{"formula": "amorphous In-Ga-Zn-O (In:Ga:Zn = 2:1:1)", "case": "O atom (bonded to 1 In, 1 Ga and 1 Zn; to 2 In, 1 Ga and 1 Zn without the defect; 2.62 Å from the defect) at an O vacancy with one H 3.7 Å away (charge -1; as H on metal; the missing O was bonded to 1 In, 1 Ga and 1 Zn; the metals nearest to the vacant site are In at 2.2 Å, In at 2.6 Å, Ga at 3.3 Å, Zn at 3.6 Å and Ga at 3.8 Å)", "xc": "HSE06 on r2SCAN geometries", "remark": "such values missed their lab check; a learned potential made the glass; it may ionize in a larger cell; metals trap two of the electrons, and in HSE06 such forms are almost never as stable as charge +1; includes a lasting rearrangement of the glass", "quadrupole coupling C_Q of ¹⁷O [MHz]": 6.41}
{"formula": "glassy In2O3", "case": "O atom (bonded to 3 In; 2.80 Å from the defect) at an O vacancy holding two H (charge +2; as one H on metal and a hydroxyl; the missing O was bonded to 3 In; nearest metals In at 2.2 Å, In at 2.3 Å, In at 2.4 Å, In at 3.2 Å and In at 3.2 Å)", "xc": "HSE06 on r2SCAN geometries", "remark": "such values missed their lab check; a learned potential made the glass", "quadrupole coupling C_Q of ¹⁷O [MHz]": 6.31}
{"formula": "amorphous indium-gallium oxide (1:5 In:Ga)", "case": "O atom (bonded to 3 Ga; to 2 Ga without the defect; 3.92 Å from the defect) at interstitial H (charge -1; as a hydroxyl; nearest metals Ga at 2.2 Å, Ga at 2.3 Å, Ga at 2.3 Å, Ga at 2.6 Å and Ga at 2.7 Å)", "xc": "LAK on r2SCAN geometries", "remark": "such values missed their lab check; a learned potential made the glass; metals trap two of the electrons, and in HSE06 such forms are almost never as stable as charge +1; includes a lasting rearrangement of the glass", "quadrupole coupling C_Q of ¹⁷O [MHz]": 5.34}
{"formula": "amorphous In-Ga-Zn oxide (In:Ga:Zn = 1:4:1)", "case": "O atom (bonded to 2 Ga and 1 Zn; to 3 Ga and 1 Zn without the defect; 2.68 Å from the defect) at an O vacancy (charge 0; the missing O was bonded to 1 In, 1 Ga and 1 Zn; nearest metals In at 2.3 Å, Zn at 2.3 Å, Ga at 2.6 Å, Ga at 2.6 Å and Zn at 3.2 Å)", "xc": "LAK on r2SCAN geometries", "remark": "such values missed their lab check; a learned potential made the glass; it may ionize in a larger cell; includes a lasting rearrangement of the glass", "quadrupole coupling C_Q of ¹⁷O [MHz]": 4.89}
{"formula": "amorphous gallium-zinc oxide (2:1 Ga:Zn)", "case": "O atom (bonded to 3 Ga and 1 Zn; 3.24 Å from the defect) at an O vacancy (charge +2; the missing O was bonded to 2 Ga and 1 Zn; nearest metals Zn at 2.4 Å, Ga at 2.5 Å, Ga at 2.8 Å, Ga at 2.9 Å and Zn at 3.3 Å)", "xc": "LAK on r2SCAN geometries", "remark": "such values missed their lab check; a learned potential made the glass", "quadrupole coupling C_Q of ¹⁷O [MHz]": 3.86}
{"formula": "amorphous Ga-Zn oxide (Ga:Zn = 1:1)", "case": "O atom (bonded to 2 Ga and 1 Zn; 3.99 Å from the defect) at interstitial H (charge -1; as H on metal; nearest metals Zn at 1.6 Å, Zn at 1.6 Å, Ga at 2.7 Å, Ga at 3.0 Å and Ga at 3.4 Å)", "xc": "HSE06 on r2SCAN geometries", "remark": "such values missed their lab check; a learned potential made the glass; usually not the lowest form at this charge; includes a lasting rearrangement of the glass", "quadrupole coupling C_Q of ¹⁷O [MHz]": 5.42}
{"formula": "amorphous In-Ga-Zn oxide (In:Ga:Zn = 1:2:1)", "case": "O atom (bonded to 1 In, 1 Ga and 1 Zn; 3.06 Å from the defect) at an O vacancy holding one H (charge +1; as H on metal; the missing O was bonded to 2 In and 1 Ga; nearest metals Ga at 1.9 Å, In at 2.3 Å, In at 2.3 Å, Zn at 3.0 Å and In at 3.7 Å)", "xc": "DFT (r2SCAN)", "remark": "such values missed their lab check; a learned potential made the glass", "quadrupole coupling C_Q of ¹⁷O [MHz]": 5.20, "field-gradient asymmetry η": 0.78}
{"formula": "amorphous indium-gallium oxide (1:2 In:Ga)", "case": "O atom (bonded to 1 In and 2 Ga; 2.75 Å from the defect) at an O vacancy holding one H (charge +1; as H on metal; the missing O was bonded to 3 Ga; nearest metals Ga at 1.7 Å, Ga at 1.9 Å, Ga at 2.2 Å, In at 3.2 Å and Ga at 3.7 Å)", "xc": "LAK on r2SCAN geometries", "remark": "such values missed their lab check; a learned potential made the glass; includes a lasting rearrangement of the glass", "quadrupole coupling C_Q of ¹⁷O [MHz]": 4.75}
{"formula": "amorphous indium-zinc oxide (5:1 In:Zn)", "case": "O atom (bonded to 3 In and 1 Zn; 2.93 Å from the defect) at interstitial H (charge -1; as H on metal; nearest metals In at 1.9 Å, In at 2.0 Å, Zn at 2.7 Å, In at 3.2 Å and In at 3.4 Å)", "xc": "HSE06 on r2SCAN geometries", "remark": "such values missed their lab check; a learned potential made the glass; usually not the lowest form at this charge", "quadrupole coupling C_Q of ¹⁷O [MHz]": 3.92}
{"formula": "amorphous indium-zinc oxide (2:1 In:Zn)", "case": "O atom (bonded to 2 In and 2 Zn; 3.27 Å from the defect) at interstitial H (charge -1; as H on metal; nearest metals Zn at 1.7 Å, In at 2.0 Å, Zn at 2.5 Å, In at 3.1 Å and In at 3.3 Å)", "xc": "LAK on r2SCAN geometries", "remark": "such values missed their lab check; a learned potential made the glass; usually not the lowest form at this charge; includes a lasting rearrangement of the glass; the sign means little, as η is near 1", "quadrupole coupling C_Q of ¹⁷O [MHz]": 1.40}
{"formula": "amorphous indium-gallium oxide (1:1 In:Ga)", "case": "O atom (bonded to 2 In and 2 Ga; 2.65 Å from the defect) at an O vacancy holding one H (charge -1; as H on metal; the missing O was bonded to 1 In and 2 Ga; nearest metals Ga at 2.0 Å, Ga at 2.2 Å, In at 2.3 Å, In at 2.8 Å and In at 3.5 Å)", "xc": "HSE06 on r2SCAN geometries", "remark": "such values missed their lab check; a learned potential made the glass; metals trap two of the electrons, and in HSE06 such forms are almost never as stable as charge +1; includes a lasting rearrangement of the glass", "quadrupole coupling C_Q of ¹⁷O [MHz]": 3.37}
{"formula": "amorphous In-Ga-Zn oxide (In:Ga:Zn = 1:3:6)", "case": "O atom (bonded to 4 Zn at 2.02 to 2.06 Å), defect-free, quenched sample 8", "xc": "HSE06 on r2SCAN geometries", "remark": "such values missed their lab check; a learned potential made the glass", "quadrupole coupling C_Q of ¹⁷O [MHz]": -1.53}
{"formula": "amorphous In-Ga-Zn-O (In:Ga:Zn = 1:1:4)", "case": "O atom (bonded to 1 Ga and 2 Zn; 3.15 Å from the defect) at an O vacancy with one H 4.2 Å away (charge -1; as H on metal; the missing O was bonded to 1 In and 3 Zn; the metals nearest to the vacant site are Ga at 1.5 Å, In at 1.8 Å, Zn at 2.5 Å, Zn at 2.6 Å and Zn at 3.3 Å)", "xc": "DFT (r2SCAN)", "remark": "such values missed their lab check; a learned potential made the glass; metals trap two of the electrons, and in HSE06 such forms are almost never as stable as charge +1", "quadrupole coupling C_Q of ¹⁷O [MHz]": 4.90, "field-gradient asymmetry η": 0.73}
{"formula": "amorphous In-Ga-Zn-O (In:Ga:Zn = 3:2:1)", "case": "O atom (bonded to 2 In and 1 Ga; 3.78 Å from the defect) at an O vacancy holding two H (charge +2; as one H on metal and a hydroxyl; the missing O was bonded to 2 In and 2 Ga; nearest metals Ga at 1.7 Å, In at 2.3 Å, In at 2.4 Å, Ga at 2.6 Å and In at 3.5 Å)", "xc": "HSE06 on r2SCAN geometries", "remark": "such values missed their lab check; a learned potential made the glass", "quadrupole coupling C_Q of ¹⁷O [MHz]": 5.89}
{"formula": "glassy Ga2O3", "case": "O atom (bonded to 2 Ga at 1.78 to 1.83 Å), no defects, quench #7", "xc": "DFT (r2SCAN)", "remark": "such values missed their lab check; a learned potential made the glass", "quadrupole coupling C_Q of ¹⁷O [MHz]": 4.99, "field-gradient asymmetry η": 0.88}
{"formula": "amorphous In-Ga-Zn-O (In:Ga:Zn = 2:3:1)", "case": "O atom (bonded to 2 Ga at 1.84 to 1.87 Å), no defects, quench #5", "xc": "DFT (r2SCAN)", "remark": "such values missed their lab check; a learned potential made the glass", "quadrupole coupling C_Q of ¹⁷O [MHz]": 5.30, "field-gradient asymmetry η": 0.69}